Simulation summary

Compound; Space group; Method; Mean density of states in a window of roughly ±0.4 eV centred on EF [states/eV per atom]
HfW2TaSi4; Pm; r2SCAN; 0.433